{"formula": "m-hafnium dioxide", "case": "Co interstitial (Coᵢ), charge +3, spin 1, about Ci symmetry, nucleus: Hf with 7 O at 2.01 to 2.30 Å, 4.72 Å from the atom with the most spin, mean of 2 alike", "xc": "r²SCAN on HSE06 geometries", "remark": "hardly checked against measurements for such a metal; the isotropic part lacks core polarization", "¹⁷⁷Hf Fermi contact hyperfine interaction [MHz]": 0.90, "axial hyperfine constant b of hafnium-177 with A∥ = a + 2b [MHz]": 0.39}
{"formula": "ordered Hf₀.₅Zr₀.₅O₂", "sg": "Pc, No. 7", "case": "Ga substituting for Hf (GaHf), polar orthorhombic phase, Hf and Zr in alternate (001) planes, charge 0, spin 1/2, about C1 symmetry, nucleus: Hf with 7 O at 2.02 to 2.36 Å, 2.36 Å from the atom with the most spin", "xc": "DFT-HSE06", "remark": "a lower, rearranged state exists; the isotropic part lacks core polarization", "¹⁷⁷Hf Fermi contact hyperfine interaction [MHz]": -12.4, "axial hyperfine constant b of hafnium-177 with A∥ = a + 2b [MHz]": -0.47}